Crystal, Case, Theory, Remark, Change in adsorption energy from the clean surface (positive if weaker) [eV]
C₂H₅ adsorbed on Ru(0001) precovered with 1.9 chd per nm², "1.59 nm² cell, chd: 1,3-cyclohexadiene", rev-vdW-DF2, this method missed its lab check on clean surfaces; the clean surface's cell may differ in width, 0.19
CH3OH adsorbed on Ir(211) precovered with 1.6 (EtCp) per nm², 1.82 nm² cell, optB88-vdW//rev-vdW-DF2, the same calculation in rev-vdW-DF2 missed its lab check on clean surfaces; the clean surface's cell may differ in width, 0.11